Calculations on the (010) face of Lu2Pt (Pnma) (9.2 Å film) with PBEsol yield a density of states within about 0.2 eV of the Fermi level of 0.932 states/eV per atom.
With HSE06+D3(BJ), we obtain for a freestanding sheet of HfTe2 (hafnium ditelluride) (R-3m) (3 layers) a density of states within about 0.2 eV of the Fermi level of 0.096 states/eV per atom.
Calculations on the (10-10) face of Li3SmBi2 (P-3m1) (4.1 Å film) with PBEsol+SOC yield a density of states within about 0.2 eV of the Fermi level of 1.961 states/eV per atom, a largest spin moment on one atom of 5.463 μB and a largest orbital moment on one atom, in size of 1.899 μB.
With LDA, we obtain for the (11-20) face of SrCaSi4 (P-3m1) (7.8 Å film) a density of states within about 0.2 eV of the Fermi level of 0.357 states/eV per atom.